{"compound": "PdSn4", "space_group": "P4/nbm, no. 125", "method": "r2SCAN meta-GGA", "mean imaginary part of the interband dielectric function from 800 to 2500 nm": 69}
{"compound": "TiBe3", "space_group": "R-3m, no. 166", "method": "r2SCAN meta-GGA", "mean imaginary part of the interband dielectric function from 800 to 2500 nm": 33}
{"compound": "Ag9Al2Sn", "space_group": "P4/mmm, no. 123", "method": "r2SCAN meta-GGA", "mean imaginary part of the interband dielectric function from 800 to 2500 nm": 30}
{"compound": "ordered LaHf0.5Zr0.5P2", "space_group": "P2/m, no. 10", "method": "r2SCAN meta-GGA", "mean imaginary part of the interband dielectric function from 800 to 2500 nm": 7.4}